Calculated properties

We ran r2SCAN molecular dynamics on the recoil ejection of H from the surface of (111) face of silicon with every top atom singly terminated by hydrogen and a subsequent HCl loading of 5.2 nm⁻² (T = 0 K, cell area A = 1.15 nm², outward recoil ⊥ surface, H bound to 1 surface Si, height −2.27 Å relative to the topmost atom) (remark: not checked against measurements) and found that its estimated outward kinetic energy of the ejected H atom after a recoil of 4.203 eV is 0.16 eV, its estimated outward kinetic energy of the ejected H atom after a recoil of 4.348 eV is 0.36 eV and its estimated outward kinetic energy of the ejected H atom after a recoil of 5.477 eV is 1.43 eV.